At the PBEsol+D3(BJ) level, BaSrCa2Li in P4/mmm shows a D(E) averaged from about 0.2 eV below to about 0.2 eV above EF of 1.379 states/eV per atom.